| compound | space group | system | functional | remark | change in the relaxed work of separation per Re atom (its segregation energy from the crystal to the new surface, negative if it embrittles) [eV] | relative change in the relaxed work of separation (from the pure crystal's) [%] |
|---|---|---|---|---|---|---|
| Co | P6$_{3}$/mmc | brittle cleavage along a (0001) sheet of Re solutes occupying Co lattice sites, Re areal density 4.78 nm⁻², i.e. 1 per 4 in-plane primitive cells, uncharged cell, interlayer spacing 1.98 Å at the cut | r2SCAN on rescaled PBEsol geometries | the same calculation in PBEsol missed its lab check | 0.30 | 5.3 |